DFT results

formula; symmetry; system; functional; remark; result
Mo-Ag-Cu compound Mo2Ag2Cu; I4mm; at 4 GPa; PBEsol; without LO-TO splitting; highest-frequency Γ mode without LO–TO splitting 239 cm⁻¹
TiPtSSe3; Pm; +1.5% biaxial strain in the (100) plane, other dimensions held; HSE06+D3(BJ); -; "calculated minimum direct band gap 0.754 eV; energy difference ΔE with respect to the unstrained lattice 4.745 meV/atom; average in-plane stress (tensile positive) 2.790 GPa"
BaSrPdO2Se; I4/mmm; -; r2SCAN; -; "mean density of states in a window of roughly ±0.4 eV centred on EF 0.655 states/eV per atom; highest Gamma-point phonon wavenumber of the calculated cell 630.0 cm⁻¹"
rhombohedral BiAlO3; -; -; r2SCAN; doubtful: two programs disagree under PBEsol; lattice thermal conductivity in the c direction at 300 K 5.170 W m-1 K-1
W-Ti compound WTi4; C2/m; -; PBEsol; -; "mean density of states in a window of roughly ±0.2 eV centred on EF 1.421 states/eV per atom; VRH shear modulus G 50.06 GPa; isotropic Young's modulus in the Voigt–Reuss–Hill (VRH) scheme 133.7 GPa; Poisson's ratio (Voigt–Reuss–Hill average) 0.335; isotropic aggregate VP 5.128 km s⁻¹; vt (polycrystal) 2.553 km s⁻¹"
Hf3S2Se2Te2; P3m1; -1.5% biaxial strain in the (0001) plane; r2SCAN+D3(BJ); -; calculated band gap 0.00 eV
lead magnesium chromium oxide (Pb2MgCrO6); I4/m; -; HSE06; doubtful; calculated minimum direct band gap 1.300 eV
SrNbP2O8; C2/m; -; PET-OMat-S (machine-learned potential); -; bulk modulus B0 65 GPa